Computed values

Within DFT-r2SCAN, a Ga atom (neighbours O at 1.83, 1.89, 1.90 and 1.91 Å; H at 1.74 Å; nearest metal In at 2.90 Å; 1.74 Å from the defect) at interstitial H (charge -1; as H on metal; nearest metals Ga at 1.7 Å, In at 1.9 Å, In at 2.4 Å, Ga at 2.9 Å and Ga at 3.4 Å) in amorphous ternary oxide containing indium and gallium in a mole ratio of 1 to 2 (remark: such values missed their lab check; a learned potential made the glass; usually not the lowest form at this charge) is found to have a quadrupole interaction constant C_Q of the ⁷¹Ga nucleus of 18.5 MHz and a η (EFG) of 0.16.
Within LAK on r2SCAN geometries, a Ga atom (bonded to 4 O; 3.00 Å from the defect) at an O vacancy (charge +2; the missing O was bonded to 1 Ga and 2 Zn; nearest metals Zn at 2.3 Å, Zn at 2.4 Å, Ga at 2.5 Å, Zn at 2.9 Å and Ga at 3.0 Å) in a-InGaZnO (In:Ga:Zn = 1:3:6) (remark: such values missed their lab check; a learned potential made the glass) is found to have a quadrupole interaction constant C_Q of the ⁷¹Ga nucleus of -14.8 MHz.
A Ga atom (bonded to 5 O at 1.84 to 2.08 Å) in amorphous In-Ga-Zn oxide (In:Ga:Zn = 1:4:1) (defect-free, quenched sample 8) was studied in HSE06 on r2SCAN geometries (remark: such values missed their lab check; a learned potential made the glass), where its quadrupole interaction constant C_Q of the ⁷¹Ga nucleus equals -18.1 MHz.
A Ga atom (bonded to 4 O; 3.53 Å from the defect) at an O vacancy holding one H (charge +1; as H on metal; the missing O was bonded to 3 Ga; nearest metals Ga at 1.8 Å, Ga at 2.3 Å, Ga at 3.1 Å, Zn at 3.1 Å and Ga at 3.5 Å) in amorphous Ga-Zn oxide (Ga:Zn = 5:1) was studied in DFT-r2SCAN (remark: such values missed their lab check; a learned potential made the glass), where its quadrupole interaction constant C_Q of the ⁷¹Ga nucleus equals -22.5 MHz and its η (EFG) equals 0.83.
Within LAK on r2SCAN geometries, a Ga atom (bonded to 5 O; 3.13 Å from the defect) at an O vacancy (charge +2; the missing O was bonded to 3 Ga; nearest metals Ga at 1.9 Å, Ga at 1.9 Å, Ga at 2.0 Å, Ga at 3.1 Å and Ga at 3.2 Å) in amorphous Ga2O3 (remark: such values missed their lab check; a learned potential made the glass; the sign means little, as η is near 1) is found to have a quadrupole interaction constant C_Q of the ⁷¹Ga nucleus of -8.3 MHz.
A Ga atom (bonded to 4 O; 3.59 Å from the defect) at interstitial H (charge -1; as a hydroxyl; nearest metals Ga at 2.5 Å, In at 2.5 Å, In at 2.9 Å, In at 2.9 Å and Ga at 2.9 Å) in amorphous ternary oxide containing indium and gallium in a mole ratio of 2 to 1 was studied in DFT-r2SCAN (remark: such values missed their lab check; a learned potential made the glass; metals trap two of the electrons, and in HSE06 such forms are almost never as stable as charge +1; includes a lasting rearrangement of the glass; the sign means little, as η is near 1), where its quadrupole interaction constant C_Q of the ⁷¹Ga nucleus equals 17.5 MHz and its η (EFG) equals 0.96.
A Ga atom (bonded to 4 O; 3.11 Å from the defect) at interstitial H (charge -1; as a hydroxyl; nearest metals Zn at 2.3 Å, Zn at 2.4 Å, Ga at 2.6 Å, Zn at 2.8 Å and Ga at 3.1 Å) in a-InGaZnO (In:Ga:Zn = 1:2:1) was studied in LAK on r2SCAN geometries (remark: such values missed their lab check; a learned potential made the glass; metals trap two of the electrons, and in HSE06 such forms are almost never as stable as charge +1; the sign means little, as η is near 1), where its quadrupole interaction constant C_Q of the ⁷¹Ga nucleus equals 11.2 MHz.
Within DFT-r2SCAN, a Ga atom (bonded to 4 O at 1.83 to 1.87 Å) in amorphous ternary oxide containing gallium and zinc in a mole ratio of 1 to 2 (no defects, quench #6) (remark: such values missed their lab check; a learned potential made the glass) is found to have a quadrupole interaction constant C_Q of the ⁷¹Ga nucleus of 14.8 MHz and a η (EFG) of 0.05.
Within HSE06 on r2SCAN geometries, a Ga atom (neighbours O at 1.87, 1.88 and 1.93 Å; H at 1.53 Å; nearest metal Ga at 3.02 Å; 1.53 Å from the defect) at an O vacancy with one H 3.0 Å away (charge -1; as H on metal; the missing O was bonded to 2 Ga and 1 Zn; the metals nearest to the vacant site are Zn at 1.8 Å, In at 2.0 Å, In at 2.5 Å, Ga at 3.3 Å and Ga at 3.5 Å) in a-InGaZnO (In:Ga:Zn = 2:3:1) (remark: such values missed their lab check; a learned potential made the glass; metals trap two of the electrons, and in HSE06 such forms are almost never as stable as charge +1; includes a lasting rearrangement of the glass) is found to have a quadrupole interaction constant C_Q of the ⁷¹Ga nucleus of -29.3 MHz and a η (EFG) of 0.64.
Within HSE06 on r2SCAN geometries, a Ga atom (with a share of the trapped electrons; neighbours O at 1.87, 1.87 and 1.93 Å; nearest metal In at 2.65 Å; 3.41 Å from the defect) at interstitial H (charge -1; as a hydroxyl; nearest metals Ga at 2.4 Å, In at 2.5 Å, In at 2.6 Å, Ga at 2.9 Å and In at 3.1 Å) in a-InGaZnO (In:Ga:Zn = 3:1:1) (remark: such values missed their lab check; a learned potential made the glass; it may ionize in a larger cell; metals trap two of the electrons, and in HSE06 such forms are almost never as stable as charge +1; includes a lasting rearrangement of the glass; the sign means little, as η is near 1) is found to have a quadrupole interaction constant C_Q of the ⁷¹Ga nucleus of 14.6 MHz and a η (EFG) of 0.76.
A Ga atom (with a share of the trapped electrons; neighbours O at 1.85, 1.86 and 1.92 Å; nearest metal Ga at 2.44 Å; 4.18 Å from the defect) at interstitial H (charge -1; as a hydroxyl; nearest metals Ga at 2.6 Å, Ga at 2.6 Å, Ga at 2.7 Å, Ga at 2.8 Å and Ga at 3.0 Å) in amorphous ternary oxide containing indium and gallium in a mole ratio of 1 to 5 was studied in DFT-r2SCAN (remark: such values missed their lab check; a learned potential made the glass; metals trap two of the electrons, and in HSE06 such forms are almost never as stable as charge +1; includes a lasting rearrangement of the glass), where its quadrupole interaction constant C_Q of the ⁷¹Ga nucleus equals -19.7 MHz and its η (EFG) equals 0.43.
A Ga atom (bonded to 4 O; 3.09 Å from the defect) at an O vacancy with one H 4.0 Å away (charge -1; as H on metal; the missing O was bonded to 2 Ga and 2 Zn; the metals nearest to the vacant site are Ga at 1.3 Å, Zn at 1.8 Å, Zn at 2.1 Å, Zn at 3.2 Å and Zn at 3.4 Å) in amorphous ternary oxide containing gallium and zinc in a mole ratio of 1 to 1 was studied in HSE06 on r2SCAN geometries (remark: such values missed their lab check; a learned potential made the glass; metals trap two of the electrons), where its quadrupole interaction constant C_Q of the ⁷¹Ga nucleus equals -14.6 MHz.
Within DFT-r2SCAN, a Ga atom (bonded to 4 O at 1.82 to 1.92 Å) in amorphous ternary oxide containing gallium and zinc in a mole ratio of 2 to 1 (no defects, quench #3) (remark: such values missed their lab check; a learned potential made the glass) is found to have a quadrupole interaction constant C_Q of the ⁷¹Ga nucleus of 21.2 MHz and a η (EFG) of 0.86.
A Ga atom (neighbours O at 1.85, 1.91, 1.99, 2.00 and 2.02 Å; nearest metal In at 3.04 Å; 2.62 Å from the defect) at interstitial H (charge +1; as a hydroxyl; nearest metals In at 2.6 Å, In at 2.6 Å, Ga at 2.6 Å, Ga at 2.7 Å and In at 3.0 Å) in a-InGaZnO (In:Ga:Zn = 3:2:1) was studied in LAK on r2SCAN geometries (remark: such values missed their lab check; a learned potential made the glass), where its quadrupole interaction constant C_Q of the ⁷¹Ga nucleus equals -14.6 MHz and its η (EFG) equals 0.85.
A Ga atom (neighbours O at 1.85, 1.93, 1.94 and 2.05 Å; H at 1.65 Å; nearest metal Zn at 2.70 Å; 1.65 Å from the defect) at interstitial H (charge -1; as H on metal; nearest metals Ga at 1.6 Å, In at 1.9 Å, Zn at 2.7 Å, Zn at 3.0 Å and Ga at 3.2 Å) in a-InGaZnO (In:Ga:Zn = 2:1:3) was studied in LAK on r2SCAN geometries (remark: such values missed their lab check; a learned potential made the glass; usually not the lowest form at this charge; the sign means little, as η is near 1), where its quadrupole interaction constant C_Q of the ⁷¹Ga nucleus equals -12.8 MHz and its η (EFG) equals 0.95.
Within HSE06 on r2SCAN geometries, a Ga atom (bonded to 4 O; to 5 O without the defect; 3.77 Å from the defect) at an O vacancy with one H 2.7 Å away (charge -1; as H on metal; the missing O was bonded to 1 In and 3 Zn; the metals nearest to the vacant site are In at 1.4 Å, Zn at 2.2 Å, Zn at 2.4 Å, Zn at 3.0 Å and In at 3.2 Å) in amorphous InGaZnO4 (remark: such values missed their lab check; a learned potential made the glass; metals trap two of the electrons, and in HSE06 such forms are almost never as stable as charge +1; includes a lasting rearrangement of the glass) is found to have a quadrupole interaction constant C_Q of the ⁷¹Ga nucleus of 28.4 MHz.